First-principles data

trigonal Cd1 Te1 in P3m1 by r²SCAN+rVV10 (remark: doubtful: it includes the strain energy of another functional's geometry) -> ΔE relative to the WZ phase 321.8 meV per atom
rock-salt InN in Fm-3m by DFT-r2SCAN (remark: doubtful: it includes the strain energy of another functional's geometry) -> ΔE relative to the WZ phase 171.9 meV per atom
GaN in P63/mmc by GFN1-xTB (tight binding) -> ΔE relative to the WZ phase 429.5 meV per atom
WN in Fm-3m by MACE-MPA-0 (machine-learned potential) -> ΔE relative to the WZ phase 347.6 meV per atom
layered hexagonal AlN by DFT-PBEsol -> ΔE relative to the WZ phase 91.58 meV per atom
hexagonal Cd1 S1 in P$\bar{6}$m2 by r²SCAN+rVV10 -> ΔE relative to the WZ phase 270.6 meV per atom
tetragonal O1 Zn1 in P4$_2$/mnm by rigid-ion Morse (force field) (remark: doubtful: it includes the strain energy of another functional's geometry) -> ΔE relative to the WZ phase 29.91 meV per atom